{"formula": "ScRu2Si2", "sg": "I4/mmm, no. 139", "xc": "r2SCAN+rVV10", "total magnetic moment per atom [μB per atom]": 0.0}
{"formula": "HgTe4", "sg": "P3_121, no. 152", "xc": "r2SCAN+rVV10", "total magnetic moment per atom [μB per atom]": 0.0}
{"formula": "BaSc19As13S7", "sg": "Pmmm, no. 47", "xc": "DFT (r2SCAN)", "total magnetic moment per atom [μB per atom]": 0.0}
{"formula": "Mg2Si2As3P", "sg": "C2", "xc": "DFT (r2SCAN)", "total magnetic moment per atom [μB per atom]": 0.0}
{"formula": "Co47BeSi23B", "sg": "Pm", "xc": "DFT (r2SCAN)", "total magnetic moment per atom [μB per atom]": 0.5}
{"formula": "Ta2Co3Ga", "sg": "P6_3/mmc, no. 194", "xc": "DFT (r2SCAN)", "total magnetic moment per atom [μB per atom]": 1.0}
{"formula": "Hf4Hg3TlN2", "sg": "P-3m1, no. 164", "xc": "DFT (r2SCAN)", "total magnetic moment per atom [μB per atom]": 0.0}
{"formula": "Zr3In2N2", "sg": "R-3m, no. 166", "xc": "DFT (r2SCAN)", "total magnetic moment per atom [μB per atom]": 0.0}
{"formula": "FePd13", "sg": "C2/m, no. 12", "xc": "DFT (r2SCAN)", "total magnetic moment per atom [μB per atom]": 0.6}
{"formula": "kesterite copper zinc silicon sulfide", "sg": "I-4, no. 82", "xc": "hybrid DFT (HSE06)", "total magnetic moment per atom [μB per atom]": 0.0}
{"formula": "LaAlSi2S6", "sg": "R3, no. 146", "xc": "DFT (r2SCAN)", "total magnetic moment per atom [μB per atom]": 0.0}
{"formula": "Y4GaS3", "sg": "I4/mmm, no. 139", "xc": "r2SCAN+rVV10", "total magnetic moment per atom [μB per atom]": 0.0}